RPBE on rescaled r2SCAN geometries gives cleavage through a sheet of Rh on Mo sites in the (100) plane of molybdenum (Mo) (No. 229) (2.52 Rh atoms/nm² (1 per 4 primitive surface cells), charge-neutral supercell, cleaved between atomic layers 1.58 Å apart) (remark: not checked against measurements; may be of another magnetic state) a relaxed work of separation W_sep (both surfaces combined) of 5.22 J m-2.